Calculated properties

formula; symmetry; system; theory; result
In7GeIrO8; F-43m; 300 K; DFT (r2SCAN); "phonon thermal conductivity (κph) 5.5 W m-1 K-1; lattice thermal conductivity κl in the absence of isotopic disorder 5.5 W m-1 K-1; κL at 100 nm grain size 3.0 W m-1 K-1; phononic thermal diffusivity 2.5 mm²/s; constant-volume heat capacity 2.25 MJ/(m³ K); mode-heat-capacity-weighted average anharmonic linewidth as a percentage of frequency 3.5"
GaAuZn2Te4; I-42m; 300 K; r²SCAN+rVV10; "phonon thermal conductivity along the a axis 1.7 W m-1 K-1; κ_lat (b axis) 1.7 W m-1 K-1; phonon thermal conductivity parallel to c 1.4 W m-1 K-1"
orthorhombic SiAs2; -; 600 K; r²SCAN+rVV10; "phonon thermal conductivity along the a axis 2.6 W m-1 K-1; κ_lat (b axis) 0.87 W m-1 K-1; phonon thermal conductivity parallel to c 19 W m-1 K-1"
CuO; I4/m; 600 K; DFT (r2SCAN); "phonon thermal conductivity along the a axis 7.9 W m-1 K-1; κ_lat (b axis) 7.9 W m-1 K-1; phonon thermal conductivity parallel to c 18 W m-1 K-1"
Sr2CoTeO6; P21/c; at 600 K; r²SCAN+U; "phonon thermal conductivity (κph) 1.6 W m-1 K-1; lattice thermal conductivity κl in the absence of isotopic disorder 1.6 W m-1 K-1; κL at 100 nm grain size 1.5 W m-1 K-1; phononic thermal diffusivity 0.51 mm²/s; constant-volume heat capacity 3.08 MJ/(m³ K); mode-heat-capacity-weighted average anharmonic linewidth as a percentage of frequency 6.7"
YMgInS4; Imma; at 300 K; DFT (r2SCAN); "phonon thermal conductivity (κph) 6.5 W m-1 K-1; lattice thermal conductivity κl in the absence of isotopic disorder 6.5 W m-1 K-1; κL at 100 nm grain size 3.1 W m-1 K-1; phononic thermal diffusivity 4.0 mm²/s; constant-volume heat capacity 1.62 MJ/(m³ K); mode-heat-capacity-weighted average anharmonic linewidth as a percentage of frequency 1.9"
ZrMnTe3; P21/m; 300 K; r²SCAN+rVV10; "phonon thermal conductivity along the a axis 1.2 W m-1 K-1; κ_lat (b axis) 2.2 W m-1 K-1; phonon thermal conductivity parallel to c 2.0 W m-1 K-1"
CaV2O9P2; Pnma; 300 K; r²SCAN+U; "phonon thermal conductivity along the a axis 2.2 W m-1 K-1; κ_lat (b axis) 2.7 W m-1 K-1; phonon thermal conductivity parallel to c 1.4 W m-1 K-1"
InYBa3S6; R-3c; 300 K; r²SCAN+rVV10; "phonon thermal conductivity (κph) 2.0 W m-1 K-1; lattice thermal conductivity κl in the absence of isotopic disorder 2.0 W m-1 K-1; κL at 100 nm grain size 1.4 W m-1 K-1; phononic thermal diffusivity 1.4 mm²/s; constant-volume heat capacity 1.47 MJ/(m³ K); mode-heat-capacity-weighted average anharmonic linewidth as a percentage of frequency 2.7"
MoW3S8; P-6m2; 600 K; r²SCAN+rVV10; "phonon thermal conductivity along the a axis 87 W m-1 K-1; κ_lat (b axis) 87 W m-1 K-1; phonon thermal conductivity parallel to c 0.89 W m-1 K-1"
CaMg2TeO6; R3; at 300 K; DFT (r2SCAN); "phonon thermal conductivity (κph) 6.9 W m-1 K-1; lattice thermal conductivity κl in the absence of isotopic disorder 6.9 W m-1 K-1; κL at 100 nm grain size 4.5 W m-1 K-1; phononic thermal diffusivity 2.6 mm²/s; constant-volume heat capacity 2.64 MJ/(m³ K); mode-heat-capacity-weighted average anharmonic linewidth as a percentage of frequency 1.8"
TaZr2MnO8; C2/m; 300 K; r²SCAN+U; "phonon thermal conductivity (κph) 7.2 W m-1 K-1; lattice thermal conductivity κl in the absence of isotopic disorder 7.3 W m-1 K-1; κL at 100 nm grain size 5.3 W m-1 K-1; phononic thermal diffusivity 2.7 mm²/s; constant-volume heat capacity 2.65 MJ/(m³ K); mode-heat-capacity-weighted average anharmonic linewidth as a percentage of frequency 2.8"
Sr2NiTeO6; P21/c; at 300 K; r²SCAN+U; "phonon thermal conductivity (κph) 2.3 W m-1 K-1; lattice thermal conductivity κl in the absence of isotopic disorder 2.3 W m-1 K-1; κL at 100 nm grain size 2.0 W m-1 K-1; phononic thermal diffusivity 0.87 mm²/s; constant-volume heat capacity 2.66 MJ/(m³ K); mode-heat-capacity-weighted average anharmonic linewidth as a percentage of frequency 3.0"
NdLiGeO4; Pbcn; 600 K; DFT (r2SCAN); "phonon thermal conductivity along the a axis 2.8 W m-1 K-1; κ_lat (b axis) 2.2 W m-1 K-1; phonon thermal conductivity parallel to c 2.4 W m-1 K-1"
Al2ZnSiO6; C2/c; 300 K; DFT (r2SCAN); "phonon thermal conductivity (κph) 4.8 W m-1 K-1; lattice thermal conductivity κl in the absence of isotopic disorder 4.9 W m-1 K-1; κL at 100 nm grain size 3.6 W m-1 K-1; phononic thermal diffusivity 2.6 mm²/s; constant-volume heat capacity 1.88 MJ/(m³ K); mode-heat-capacity-weighted average anharmonic linewidth as a percentage of frequency 1.9"
ZnMnC2O6; R-3; 300 K; r²SCAN+U; "phonon thermal conductivity along the a axis 5.5 W m-1 K-1; κ_lat (b axis) 5.5 W m-1 K-1; phonon thermal conductivity parallel to c 5.2 W m-1 K-1"
CuLaBaS3; Pnma; 300 K; DFT (r2SCAN); "phonon thermal conductivity (κph) 1.9 W m-1 K-1; lattice thermal conductivity κl in the absence of isotopic disorder 1.9 W m-1 K-1; κL at 100 nm grain size 1.4 W m-1 K-1; phononic thermal diffusivity 1.2 mm²/s; constant-volume heat capacity 1.64 MJ/(m³ K); mode-heat-capacity-weighted average anharmonic linewidth as a percentage of frequency 3.7"
CeLa3Rb4Se8; R-3m; 300 K; r²SCAN+rVV10; "phonon thermal conductivity (κph) 3.0 W m-1 K-1; lattice thermal conductivity κl in the absence of isotopic disorder 3.0 W m-1 K-1; κL at 100 nm grain size 2.3 W m-1 K-1; phononic thermal diffusivity 2.5 mm²/s; constant-volume heat capacity 1.21 MJ/(m³ K); mode-heat-capacity-weighted average anharmonic linewidth as a percentage of frequency 1.3"
Mg2Sr2Sb3; C2/m; 600 K; r²SCAN+rVV10; "phonon thermal conductivity along the a axis 0.97 W m-1 K-1; κ_lat (b axis) 1.3 W m-1 K-1; phonon thermal conductivity parallel to c 1.1 W m-1 K-1"
PbTi2O6; C2/m; at 600 K; DFT (r2SCAN); "phonon thermal conductivity along the a axis 2.7 W m-1 K-1; κ_lat (b axis) 4.2 W m-1 K-1; phonon thermal conductivity parallel to c 2.8 W m-1 K-1"
AlGaF6; R-3; 300 K; DFT (r2SCAN); "phonon thermal conductivity along the a axis 11 W m-1 K-1; κ_lat (b axis) 11 W m-1 K-1; phonon thermal conductivity parallel to c 15 W m-1 K-1"
Ca2BN2F; Pnma; at 300 K; DFT (r2SCAN); "phonon thermal conductivity along the a axis 3.9 W m-1 K-1; κ_lat (b axis) 6.8 W m-1 K-1; phonon thermal conductivity parallel to c 2.7 W m-1 K-1"
HgCsAsS3; P21/c; 300 K; r²SCAN+rVV10; "phonon thermal conductivity along the a axis 0.37 W m-1 K-1; κ_lat (b axis) 0.56 W m-1 K-1; phonon thermal conductivity parallel to c 0.49 W m-1 K-1"
CoB4O7; Cmcm; 300 K; r²SCAN+U; "phonon thermal conductivity (κph) 22 W m-1 K-1; lattice thermal conductivity κl in the absence of isotopic disorder 22 W m-1 K-1; κL at 100 nm grain size 11 W m-1 K-1; phononic thermal diffusivity 8.0 mm²/s; constant-volume heat capacity 2.75 MJ/(m³ K); mode-heat-capacity-weighted average anharmonic linewidth as a percentage of frequency 0.85"